Calculated properties

We ran r2SCAN on NH6AsO4 (I-42d) and found that its hole mass (in the ab plane) is 32 m_e and its hole mass (along c) is 12 m_e. We ran r2SCAN+rVV10 on YSeCl (Pmmn, orthorhombic) and found that its hole mass (along a) is 0.39 m_e, its hole mass (along b) is 0.75 m_e and its hole mass (along c) is 31 m_e. When Li4CuNpO6 (C2) is calculated with r2SCAN, the hole mass (along b) is 6.2 m_e, the hole mass (at 5° from the normal to the bc plane) is 20 m_e and the hole mass (at 5° from c) is 46 m_e. When gaudefroyite (Ca4Mn3O3(BO3)3(CO3)) is calculated with r2SCAN+U, the hole mass (in the ab plane) is 20 m_e and the hole mass (along c) is 2.2 m_e. When MgVP4O12 (C2/c) is calculated with r2SCAN+U, the hole mass (along c) is 7.2 m_e and the hole mass (along b) is 11 m_e. We ran r2SCAN+rVV10 on CsLiTcI6 (P312, trigonal) and found that its hole mass (in the ab plane) is 3.1 m_e. When Rb3TmY2Se6 (C2/m, monoclinic) is calculated with r2SCAN+rVV10, the hole mass (along a) is 0.53 m_e, the hole mass (along b) is 0.53 m_e and the hole mass (normal to the ab plane) is 3.6 m_e. When SmTb(PO4)2 (I-4m2, tetragonal) is calculated with r2SCAN, the hole mass (in the ab plane) is 2.5 m_e and the hole mass (along c) is 8.3 m_e. We ran r2SCAN+rVV10 on CrPSe3 (P2_1/m, monoclinic) and found that its hole mass (along b) is 0.65 m_e, its hole mass (at 22° from the normal to the bc plane) is 3.1 m_e and its hole mass (at 22° from c) is 10 m_e. When TlMn2SbCl8 (C2/m, monoclinic) is calculated with r2SCAN+U+rVV10, the hole mass (at 6° from the normal to the bc plane) is 1.1 m_e, the hole mass (at 6° from c) is 3.8 m_e and the hole mass (along b) is 4.3 m_e. When La2CF2 (P-3m1, trigonal) is calculated with r2SCAN, the hole mass (in the ab plane) is 4.7 m_e and the hole mass (along c) is 11 m_e. We ran r2SCAN+rVV10 on CsNa2CuS2 (I4/mmm, tetragonal) and found that its hole mass (in the ab plane) is 4.9 m_e and its hole mass (along c) is 1.1 m_e.